SrYAlTiO6 (space group Pc) by r2SCAN -> cell volume per atom 11.0 Å3/atom
Mg₅P₂Te₂ (space group Pbam) by r²SCAN+rVV10 -> mass per unit volume 3.24 g/cc, energy relative to the most stable decomposition products 102 meV/atom, cohesive energy E_c 3.16 eV atom⁻¹
CuSiO₃ (space group Cmcm) by r²SCAN+U -> largest site-resolved magnetic moment 0.72 Bohr magnetons, magnetization 0.00 T, E(lowest non-FM order) − E(FM) -2 meV per magnetic atom
half-Heusler IrTiSb by r2SCAN -> E_form -0.94 eV atom⁻¹
GeAs₂S₅ (space group Pba2) by r²SCAN+rVV10 -> mass per unit volume 3.31 g/cc, energy relative to the most stable decomposition products 56 meV/atom, cohesive energy E_c 3.40 eV atom⁻¹
Sn3O5 (space group Pmn21) by r²SCAN+rVV10 -> mass per unit volume 6.52 g/cc, energy relative to the most stable decomposition products 35 meV/atom, cohesive energy E_c 4.88 eV atom⁻¹
PdSeO₃ (space group P2₁/m), (001) slab by r²SCAN+rVV10 -> VBM depth below vacuum 5.51 eV
grattarolaite (Fe₃O₇P) (space group R3m) by r²SCAN+U -> degree of spin polarisation of a current flowing in the best direction 0.00 %, maximum altermagnetic splitting ΔE_max 0.00 eV, average altermagnetic spin splitting 0.000 eV
Mo₂WN₆ (space group I4₁/amd) by r2SCAN -> E_form -0.17 eV atom⁻¹
VNa₃H₆ (space group P2₁/c) by r²SCAN+rVV10 -> cell volume per atom 11.6 Å3/atom
Ga₂Sc₆O (space group Fm-3m) by PBEsol -> shear modulus μ 50 GPa, elastic modulus 126 GPa
Ti2Ni3Bi3 (space group Fddd) by r²SCAN+rVV10 -> net magnetization 0.00 μ_B/atom
Mn2B5 (space group P63/mmc), (21-30) surface, no spin by r2SCAN -> work function Φ 4.55 eV
WTaCuO₇ (space group P2₁/c) by r²SCAN+rVV10 -> net magnetization 0.00 μ_B/atom
MoV₂O₇ (space group P2₁/c) by r²SCAN+U+rVV10 -> largest site-resolved magnetic moment 0.81 Bohr magnetons, magnetization 0.22 T, E(lowest non-FM order) − E(FM) 3 meV per magnetic atom
IrCo₃Zn₂S₈ (space group P4₃32), (111) slab, no spin by r2SCAN (remark: may be polar) -> surface energy σ 1.22 J/m²